Simulation summary

PbSnSSe (#6), -3% biaxial strain in the (001) plane by rev-vdW-DF2 => cell volume per atom 25.7 Å^3/atom
NaZnVO4 (Cmcm) by PET-OMat-S (machine-learned potential) => lowest optical phonon frequency at Γ (imaginary shown as negative) -33.61 cm-1
NaBr$_{2}$Cl (#123) by PBEsol => mass density 2.878 g/cm3, mean NN distance 2.567 Å, cell length a 3.937 Å, c lattice constant 8.126 Å, Na-site bond length averaged over the 4 nearest neighbours 2.784 Å
Hf4ZrC2N3 (Imm2), +1% biaxial strain in the (001) plane by TPSS => calculated energy band gap 0.00 eV
Ta$_{5}$SiC$_{6}$ (#157) by revTPSS => near-Fermi-level density of states (DOS, window half-width ≈ 0.4 eV) 0.346 states/eV per atom
W$_{4}$S$_{3}$O$_{5}$, nanosheet by r²SCAN (remark: doubtful) => EA 3.95 eV
3C-SiC (#216) by PBE+D3 => calculated energy band gap 1.37 eV [expt.: band gap 2.2 eV (3C, bulk)]
RhCuAl$_{2}$ (#12) by PW91 => ΔE$_{f}$ -0.46 eV atom⁻¹
Re2S3Te (Imm2) by PBE+D3(BJ) => mass density 8.607 g/cm3, mean NN distance 2.433 Å, cell length a 3.161 Å, unit-cell edge length b 24.29 Å, c lattice constant 5.992 Å, Re-site bond length averaged over the 6 nearest neighbours 2.477 Å
AlGaB$_{2}$N$_{4}$ (#38) by LDA => cell volume per atom 8.0 Å^3/atom
MoCoNi$_{2}$ (#216) by EAM (force field) => B$_{0}$ 154 GPa
TiSi$_{2}$O$_{6}$ (#5), at 10 GPa by PBE => cell volume per atom 11.8 Å^3/atom
Tl2Ba2CuO6 (I4/mmm), +3% uniaxial strain along [110] by PET-MAD-S 1.6 (machine-learned potential) => strain energy 4.782 meV/atom, stress along the uniaxial loading direction (positive for tension) 3.133 GPa
Mo2ReS5Se, nanosheet, uniaxial ε = +1% along the shortest lattice translation by PET-MAD-S 1.6 (machine-learned potential) => strain energy 1.108 meV/atom, uniaxial membrane stress (negative in compression) 1.097 N/m
GeSi$_{5}$N$_{8}$ (#6), -1% biaxial strain in the (001) plane by HSE06@PBE => calculated energy band gap 5.72 eV
CdZnSe$_{2}$ (#186), -3% biaxial strain in the (0001) plane by PET-OMat-S (machine-learned potential) (remark: without LO-TO splitting) => maximum zone-center phonon frequency (no LO-TO splitting) 230 cm-1